Tl3InCl4 (R-3m)
functional: r2SCAN+rVV10
lowest optical vibration at Γ: 32 cm⁻¹
highest vibration at Γ, with the longitudinal shift: 169 cm⁻¹
mean frequency of the polar vibrations: 38 cm⁻¹

NbPS (Immm)
functional: r2SCAN+rVV10
magnetic moment: 0.00 μB per atom

KLi2Ni2N2 (No. 65)
functional: r2SCAN+rVV10, for the best-conducting or the mean polarisation
photon energy at which transitions between bands give an ε2 of 1 for the best-conducting or the mean polarisation: 1.17 eV
energy of the lowest plasmon for the best-conducting or the mean polarisation: 4.20 eV

NbPtGe (No. 62)
functional: r2SCAN, from the Fermi surface
mean plasma frequency: 2.70 eV